Computed values

Within RPBE ΔSCF on r²SCAN+rVV10 geometries, a surface Mo atom (bonded to 10 Mo, and to 3 C and Pt of the adsorbate; 0.2 Å above the adsorbate-free surface's top heavy atom) beside the adsorbed product of the step Pt(MeCp)Me3 → Pt(MeCp)Me2* + Me* on adsorbate-free Mo(110) (coverage = 0.89/nm2) (remark: its lab check passed, but had no case like this; the product may have lower forms) is found to have a core-level Mo 3d5/2 binding energy (from the Fermi level, calibrated to one measured line) of 228.16 eV and a core-level Mo 3d5/2 binding-energy shift (relative to the substrate's own line) of 0.27 eV.